Computed values

* Ge3Sn2SiN8 (Pm): DFT (PBEsol) E_mix (ref. Ge3Si3N8 and Ge3Sn3N8, both Pm) 12.68 meV per atom